DFT results

* TiK2Si4O11 (space group I4): HSE06 calculated direct gap Eg^dir 5.74 eV
* double perovskite NbLuBa2O6: r2SCAN static dielectric constant κ 46
* Nb5KO13 (space group Pbcm): r2SCAN electron effective mass for density of states calculations 4.39 m₀, lightest principal electron mass 1.31 m₀, effective electron mass mn* in the direction of largest mass 9.20 m₀, splitting between the lowest and next conduction bands at the conduction band minimum 0.03 eV, m*_DOS,h 4.24 m₀, hole effective mass in the lightest direction 1.42 m₀
* BaGe7P12 (space group R-3): r2SCAN ratio of coherence conductivity κc to total lattice thermal conductivity κL at room temperature (BTE with the r2SCAN functional) 4 %, κL anisotropy (max/min) at room temperature from the r²SCAN phonon BTE 1.16, lowest directional κL at room temperature (r2SCAN, phonon BTE) 3.34 W/mK, mean relative phonon linewidth at room temperature (BTE, r2SCAN) 0.8 %, largest principal value of the r2SCAN BTE lattice thermal conductivity tensor at room temperature 3.89 W/mK, MFP below which phonons contribute 50% of κ_lat at room temperature (r²SCAN, BTE) 47.3 nm
* Be3Rh2Sc (space group P6/mmm): r2SCAN enthalpy of formation -0.6 eV/atom
* TaZrB4 (space group P6/mmm): r2SCAN current spin polarization P (majority minus minority) 0.0 %, minimum directional plasma frequency 7.02 eV, maximum directional plasma frequency ωp,max 7.55 eV, resistivity–MFP product 9.0 10⁻¹⁶ Ω m², best-axis resistivity scaling figure of merit ρ0 × λ 8.6 10⁻¹⁶ Ω m², resistivity–mean free path product along the least favorable axis 10.0 10⁻¹⁶ Ω m²
* AlInO3 (space group P6_3/mmc): r2SCAN, averaged at 300 K direction-averaged hole mass 2.02 m₀
* AgK3F4 (space group Pm-3m): HSE06 calculated band-gap energy 4.1 eV
* YB3O6 (space group P6_3/m): r2SCAN, of the electrons alone, at long wavelengths optical refractive index 1.509, optical birefringence 0.071
* Ge3SeS2 (space group Cmc2_1): r2SCAN density 4.24 g/cc, ΔE vs. competing phases 50 meV atom⁻¹, cohesive energy 3.58 eV/atom
* Heusler AlMnPd2 (space group Fm-3m): r2SCAN (remark: the magnetic order is undecided) magnetic moment 1.1 μ_B/atom
* InI2Cl (space group Cmcm): r2SCAN+rVV10 magnetic moment 0.0 μ_B/atom
* Sr2TaReO6 (space group Fm-3m): r2SCAN enthalpy of formation -2.8 eV/atom
* α-VAgO3: r2SCAN magnetic moment 0.0 μ_B/atom
* SiOHF3 (space group Pc): r2SCAN+rVV10 enthalpy of formation -2.7 eV/atom
* K2TiOF4 (space group P4mm): HSE06 calculated band-gap energy 5.6 eV